Simulation summary

Within scalar-relativistic MP2, an isolated pair of neutral C and Sb atoms (lowest electronic state found, relative to the separate atoms) (remark: not checked against measurements) is found to have a pair potential V(r) at r = 0.2 Å of 5878.8 eV, a pair potential V(r) at r = 0.25 Å of 3665.1 eV, a pair potential V(r) at r = 0.3 Å of 2406.2 eV, a pair potential V(r) at r = 0.35 Å of 1662.9 eV, a pair potential V(r) at r = 0.4 Å of 1200.0 eV and a pair potential V(r) at r = 0.45 Å of 887.0 eV.

the Sr–Bi pair (neutral atoms, isolated) (lowest state found, E(AB) − E(A) − E(B)) was studied in scalar-relativistic PBE0 (remark: not checked against measurements; lacks spin-orbit coupling, which matters here), where its pair potential V(r) at r = 1.8 Å equals 15.26 eV, its pair potential V(r) at r = 2 Å equals 7.201 eV, its pair potential V(r) at r = 2.2 Å equals 3.039 eV, its pair potential V(r) at r = 2.4 Å equals 0.996 eV, its pair potential V(r) at r = 2.6 Å equals -0.171 eV and its pair potential V(r) at r = 2.8 Å equals -0.762 eV.

Within scalar-relativistic r2SCAN, an isolated pair of neutral Be and Zn atoms (lowest electronic state found, relative to the separate atoms) (remark: not checked against measurements) is found to have a pair potential V(r) at r = 0.8 Å of 55.18 eV, a pair potential V(r) at r = 0.9 Å of 35.60 eV, a pair potential V(r) at r = 1 Å of 24.05 eV, a pair potential V(r) at r = 1.1 Å of 16.78 eV, a pair potential V(r) at r = 1.2 Å of 11.76 eV and a pair potential V(r) at r = 1.3 Å of 8.248 eV.

an isolated pair of neutral Cu and Ir atoms (lowest electronic state found, relative to the separate atoms) was studied in scalar-relativistic CCSD(T) (remark: not checked against measurements; lacks spin-orbit coupling, which matters here), where its pair potential V(r) at r = 1.6 Å equals 7.576 eV, its pair potential V(r) at r = 1.8 Å equals 1.373 eV, its pair potential V(r) at r = 2 Å equals -1.158 eV and its pair potential V(r) at r = 2.2 Å equals -1.979 eV.

Within scalar-relativistic ωB97M-V, the Be–Te pair (neutral atoms, isolated) (lowest state found, E(AB) − E(A) − E(B)) (remark: not checked against measurements) is found to have a pair potential V(r) at r = 0.4 Å of 851.1 eV, a pair potential V(r) at r = 0.45 Å of 634.2 eV, a pair potential V(r) at r = 0.5 Å of 481.5 eV, a pair potential V(r) at r = 0.6 Å of 283.0 eV, a pair potential V(r) at r = 0.7 Å of 169.8 eV and a pair potential V(r) at r = 0.8 Å of 105.3 eV.

Within scalar-relativistic r2SCAN, the Mn–Cd pair (neutral atoms, isolated) (lowest state found, E(AB) − E(A) − E(B)) (remark: not checked against measurements) is found to have a pair potential V(r) at r = 1.3 Å of 42.81 eV, a pair potential V(r) at r = 1.4 Å of 29.21 eV, a pair potential V(r) at r = 1.5 Å of 19.78 eV, a pair potential V(r) at r = 1.6 Å of 13.27 eV, a pair potential V(r) at r = 1.8 Å of 6.011 eV and a pair potential V(r) at r = 2 Å of 2.706 eV.

Within scalar-relativistic Hartree-Fock, an isolated pair of neutral Br and Ir atoms (lowest electronic state found, relative to the separate atoms) (remark: not checked against measurements; lacks spin-orbit coupling, which matters here) is found to have a pair potential V(r) at r = 1.1 Å of 138.6 eV, a pair potential V(r) at r = 1.2 Å of 87.26 eV, a pair potential V(r) at r = 1.3 Å of 55.14 eV, a pair potential V(r) at r = 1.4 Å of 34.73 eV, a pair potential V(r) at r = 1.5 Å of 21.61 eV and a pair potential V(r) at r = 1.6 Å of 13.12 eV.

Within scalar-relativistic Hartree-Fock, the Lu–W pair (neutral atoms, isolated) (lowest state found, E(AB) − E(A) − E(B)) (remark: not checked against measurements) is found to have a pair potential V(r) at r = 0.9 Å of 438.3 eV and a pair potential V(r) at r = 1 Å of 261.6 eV.

Within scalar-relativistic CCSD(T), the Nb–Ag pair (neutral atoms, isolated) (lowest state found, E(AB) − E(A) − E(B)) (remark: not checked against measurements) is found to have a pair potential V(r) at r = 1.6 Å of 14.28 eV, a pair potential V(r) at r = 1.8 Å of 5.463 eV, a pair potential V(r) at r = 2 Å of 1.377 eV, a pair potential V(r) at r = 2.2 Å of -0.501 eV and a pair potential V(r) at r = 2.4 Å of -1.319 eV.

Within scalar-relativistic Hartree-Fock, the Ar–Te pair (neutral atoms, isolated) (lowest state found, E(AB) − E(A) − E(B)) (remark: not checked against measurements) is found to have a pair potential V(r) at r = 0.6 Å of 998.1 eV, a pair potential V(r) at r = 0.7 Å of 598.3 eV, a pair potential V(r) at r = 0.8 Å of 379.1 eV, a pair potential V(r) at r = 0.9 Å of 253.2 eV, a pair potential V(r) at r = 1 Å of 173.8 eV and a pair potential V(r) at r = 1.1 Å of 120.9 eV.

Within scalar-relativistic r2SCAN, the Ta–Re pair (neutral atoms, isolated) (lowest state found, E(AB) − E(A) − E(B)) (remark: not checked against measurements; lacks spin-orbit coupling, which matters here) is found to have a pair potential V(r) at r = 1.1 Å of 155.2 eV, a pair potential V(r) at r = 1.2 Å of 91.16 eV, a pair potential V(r) at r = 1.3 Å of 52.18 eV, a pair potential V(r) at r = 1.4 Å of 28.30 eV, a pair potential V(r) at r = 1.5 Å of 13.80 eV and a pair potential V(r) at r = 1.6 Å of 5.155 eV.

an isolated pair of neutral Ti and Hg atoms (lowest electronic state found, relative to the separate atoms) was studied in scalar-relativistic PBE0 (remark: not checked against measurements), where its pair potential V(r) at r = 1.3 Å equals 48.98 eV, its pair potential V(r) at r = 1.4 Å equals 33.49 eV, its pair potential V(r) at r = 1.5 Å equals 23.13 eV, its pair potential V(r) at r = 1.6 Å equals 15.82 eV, its pair potential V(r) at r = 1.8 Å equals 7.292 eV and its pair potential V(r) at r = 2 Å equals 3.162 eV.

Within scalar-relativistic MP2, the O–Ti pair (neutral atoms, isolated) (lowest state found, E(AB) − E(A) − E(B)) (remark: not checked against measurements) is found to have a pair potential V(r) at r = 0.125 Å of 8872.6 eV, a pair potential V(r) at r = 0.15 Å of 6500.1 eV, a pair potential V(r) at r = 0.2 Å of 3766.7 eV, a pair potential V(r) at r = 0.25 Å of 2342.8 eV, a pair potential V(r) at r = 0.3 Å of 1549.6 eV and a pair potential V(r) at r = 0.35 Å of 1081.7 eV.

Within scalar-relativistic CCSD(T), an isolated pair of neutral Au and Tl atoms (lowest electronic state found, relative to the separate atoms) (remark: not checked against measurements; lacks spin-orbit coupling, which matters here) is found to have a pair potential V(r) at r = 1.2 Å of 165.5 eV, a pair potential V(r) at r = 1.3 Å of 108.6 eV, a pair potential V(r) at r = 1.4 Å of 71.46 eV, a pair potential V(r) at r = 1.5 Å of 46.20 eV, a pair potential V(r) at r = 1.6 Å of 29.06 eV and a pair potential V(r) at r = 1.8 Å of 10.18 eV.

Within scalar-relativistic ωB97M-V, the Be–Se pair (neutral atoms, isolated) (lowest state found, E(AB) − E(A) − E(B)) (remark: not checked against measurements) is found to have a pair potential V(r) at r = 0.1 Å of 9497.6 eV, a pair potential V(r) at r = 0.125 Å of 6586.4 eV, a pair potential V(r) at r = 0.15 Å of 4763.1 eV, a pair potential V(r) at r = 0.2 Å of 2712.1 eV, a pair potential V(r) at r = 0.25 Å of 1694.0 eV and a pair potential V(r) at r = 0.3 Å of 1142.0 eV.

an isolated pair of neutral Ar and Sn atoms (lowest electronic state found, relative to the separate atoms) was studied in scalar-relativistic CCSD(T) (remark: not checked against measurements), where its pair potential V(r) at r = 2 Å equals 3.717 eV, its pair potential V(r) at r = 2.2 Å equals 1.764 eV, its pair potential V(r) at r = 2.4 Å equals 0.812 eV, its pair potential V(r) at r = 2.6 Å equals 0.345 eV, its pair potential V(r) at r = 2.8 Å equals 0.120 eV and its pair potential V(r) at r = 3 Å equals 0.017 eV.

Within scalar-relativistic MP2, the Ni–Hf pair (neutral atoms, isolated) (lowest state found, E(AB) − E(A) − E(B)) (remark: not checked against measurements) is found to have a pair potential V(r) at r = 0.3 Å of 10961.1 eV, a pair potential V(r) at r = 0.35 Å of 7231.4 eV and a pair potential V(r) at r = 0.8 Å of 382.1 eV.

the Li–Sc pair (neutral atoms, isolated) (lowest state found, E(AB) − E(A) − E(B)) was studied in scalar-relativistic PBE0 (remark: not checked against measurements), where its pair potential V(r) at r = 2.2 Å equals -0.026 eV and its pair potential V(r) at r = 2.4 Å equals -0.239 eV.

the Mo–Ag pair (neutral atoms, isolated) (lowest state found, E(AB) − E(A) − E(B)) was studied in scalar-relativistic MP2 (remark: not checked against measurements), where its pair potential V(r) at r = 0.4 Å equals 5475.7 eV, its pair potential V(r) at r = 0.5 Å equals 2848.7 eV, its pair potential V(r) at r = 0.6 Å equals 1633.8 eV, its pair potential V(r) at r = 0.7 Å equals 962.4 eV, its pair potential V(r) at r = 0.8 Å equals 561.3 eV and its pair potential V(r) at r = 0.9 Å equals 334.3 eV.

an isolated pair of neutral Ru and Cs atoms (lowest electronic state found, relative to the separate atoms) was studied in scalar-relativistic MP2 (remark: not checked against measurements), where its pair potential V(r) at r = 0.35 Å equals 9005.4 eV, its pair potential V(r) at r = 0.4 Å equals 6226.1 eV, its pair potential V(r) at r = 0.45 Å equals 4502.1 eV, its pair potential V(r) at r = 0.5 Å equals 3343.1 eV, its pair potential V(r) at r = 0.6 Å equals 1902.4 eV and its pair potential V(r) at r = 0.7 Å equals 1099.6 eV.

an isolated pair of neutral Zn and In atoms (lowest electronic state found, relative to the separate atoms) was studied in scalar-relativistic LDA (remark: not checked against measurements), where its pair potential V(r) at r = 1.3 Å equals 41.69 eV, its pair potential V(r) at r = 1.4 Å equals 26.93 eV, its pair potential V(r) at r = 1.5 Å equals 17.33 eV, its pair potential V(r) at r = 1.6 Å equals 11.11 eV, its pair potential V(r) at r = 1.8 Å equals 4.327 eV and its pair potential V(r) at r = 2 Å equals 1.337 eV.

the He–F pair (neutral atoms, isolated) (lowest state found, E(AB) − E(A) − E(B)) was studied in scalar-relativistic LDA (remark: not checked against measurements), where its pair potential V(r) at r = 0.25 Å equals 294.9 eV, its pair potential V(r) at r = 0.3 Å equals 190.6 eV, its pair potential V(r) at r = 0.35 Å equals 126.6 eV, its pair potential V(r) at r = 0.4 Å equals 85.99 eV, its pair potential V(r) at r = 0.45 Å equals 59.74 eV and its pair potential V(r) at r = 0.5 Å equals 42.52 eV.

the Ru–Sb pair (neutral atoms, isolated) (lowest state found, E(AB) − E(A) − E(B)) was studied in scalar-relativistic Hartree-Fock (remark: not checked against measurements), where its pair potential V(r) at r = 1.4 Å equals 51.46 eV, its pair potential V(r) at r = 1.5 Å equals 34.26 eV, its pair potential V(r) at r = 1.6 Å equals 22.71 eV, its pair potential V(r) at r = 1.8 Å equals 9.778 eV, its pair potential V(r) at r = 2 Å equals 3.966 eV and its pair potential V(r) at r = 2.2 Å equals 1.341 eV.

Within scalar-relativistic LDA, the H–Kr pair (neutral atoms, isolated) (lowest state found, E(AB) − E(A) − E(B)) (remark: not checked against measurements) is found to have a pair potential V(r) at r = 2 Å of 0.216 eV, a pair potential V(r) at r = 2.2 Å of 0.066 eV, a pair potential V(r) at r = 2.4 Å of -0.004 eV and a pair potential V(r) at r = 2.6 Å of -0.034 eV.